DFT results

rev-vdW-DF2 gives SnPb3I8 (space group P3m1) a formation energy of -0.91 eV per atom. DFT (PBE) gives TiPtSe4 (space group P2/m) (remark: doubtful: it includes the strain energy of another functional's geometry) a formation energy of -0.67 eV per atom. SevenNet-0 (machine-learned potential) predicts that Ge3Pb5O8 (space group Imm2) (remark: doubtful: it relaxed to a cell whose proportions differ from the given one's by over 8%) has a formation energy of -1.19 eV per atom. Measurements on HgBr (I4/mmm) find a formation enthalpy of -204.2 kJ/mol for Hg2Br2 (single crystal, 298 K). DFT-LDA gives HgBr (space group I4/mmm) (remark: doubtful: it includes the strain energy of another functional's geometry) a formation energy of -0.59 eV per atom. MACE-MPA-0 (machine-learned potential) predicts that Zn2CdMg2Te5 (space group Imm2) has a formation energy of -0.65 eV per atom. PET-OMat-S (machine-learned potential) gives WTaN2 (space group P-6) a formation energy of -0.70 eV per atom. Measurements on GeO2 (phase not stated) find a formation enthalpy of -138.7 kcal/mol (crystalline). r2SCAN meta-GGA predicts that β-quartz germanium oxide (space group P6222) (remark: doubtful: it includes the strain energy of another functional's geometry) has a formation energy of -1.66 eV per atom. Experimentally, SrCl2 (Fm-3m) has a formation enthalpy of -828.4 kJ/mol (298 K). SevenNet-l3i5 (machine-learned potential) predicts that strontium dichloride (SrCl2) (space group I41/amd) has a formation energy of -2.50 eV per atom. DFT (PBE) gives Co3RuN (space group C2) a formation energy of 0.33 eV per atom. r2SCAN meta-GGA predicts that Ni3ZnN (space group Pm-3m) (remark: doubtful: it includes the strain energy of another functional's geometry) has a formation energy of -0.19 eV per atom. DFT (PBEsol) gives Al4Cu2Ni3Ir (space group P3m1) a formation energy of -0.37 eV per atom. DFT (PBEsol) gives CoMgO2 (space group Pmc21) (remark: not the ground state) a formation energy of -1.63 eV per atom. SevenNet-l3i5 (machine-learned potential) predicts that MnCoP (space group P-62m) (initial structure: P-62m) has a formation energy of -0.63 eV per atom. r2SCAN meta-GGA gives Co4MoTi (space group R-3m) (remark: doubtful) a formation energy of -0.08 eV per atom. DFT (PBEsol) predicts that NbTaK2O6 (space group Pmm2) has a formation energy of -2.70 eV per atom. DFT (PBE) gives SrRuSe3 (space group Pm-3m) a formation energy of -0.49 eV per atom.